Computed values

amorphous InGaZnO4 with a low mass density of 5.53 g cm⁻³, 13 non-hydroxyl O atoms (those within 4 Å of the defect) at interstitial H (charge +1; as a hydroxyl; nearest metals Zn at 2.5 Å, Ga at 2.7 Å, In at 2.8 Å, Zn at 2.9 Å and Zn at 3.0 Å) by r2SCAN meta-GGA (remark: not checked against measurements; a learned potential made the glass; without the cell's charged background, about 0.2 eV higher per unit of positive charge) → mean initial-state O 1s binding-energy shift (relative to the same atoms without the defect) 0.14 eV